* Cu5Ga6ScSi (space group P1), pair arrangement: intermediate: HSEsol (remark: doubtful: it includes the strain energy of another functional's geometry) interaction energy of the pair (negative for attraction) -0.021 eV
* Au2Ca9Mg9Pd16Si18 (space group Cm), near configuration: hybrid DFT (HSE06) (remark: doubtful: it includes the strain energy of another functional's geometry) interaction energy of the pair (negative for attraction) 0.045 eV
* ClPd3Pt3S11 (space group P1), distant pair: HSE06+D3(BJ) (remark: doubtful: it includes the strain energy of another functional's geometry) interaction energy of the pair (negative for attraction) 0.187 eV
* Sr2Cu7AgAs4 (space group C2/m), close pair: DFT-LDA (remark: doubtful: it includes the strain energy of another functional's geometry) interaction energy of the pair (negative for attraction) -0.004 eV
* Al9Ga2InP6Sb6 (space group Pm), distant pair: DFT (r2SCAN) interaction energy of the pair (negative for attraction) 0.013 eV
* In9Mg2PbZr4 (space group P1), distant pair: hybrid DFT (HSE06) (remark: doubtful: it includes the strain energy of another functional's geometry) interaction energy of the pair (negative for attraction) -0.083 eV
* Ir2O9PW2 (space group Cm), distant pair: hybrid DFT (HSE06) (remark: doubtful: it includes the strain energy of another functional's geometry) interaction energy of the pair (negative for attraction) 0.810 eV
* Hf7NbRh2Zn2 (space group Cm), near configuration: DFT (r2SCAN) (remark: doubtful) interaction energy of the pair (negative for attraction) -0.115 eV